First-principles data

| crystal | system | theory | remark | overall reaction energy, normalised to the number of atoms removed [eV] |
|---|---|---|---|---|
| (110) face of rutile SnO₂ without adsorbates | reaction Sn* + 4 CF3COOH(g) → Sn vacancy holding 4 H + Sn(CF3COO)4(g) at a top Sn atom (originally bonded to 5 O), 1.29 nm^2 surface supercell | ωB97M-V//r²SCAN+rVV10 | r2SCAN+rVV10 missed its lab check on which materials etch; sensitive to the slab's thickness | -1.73 |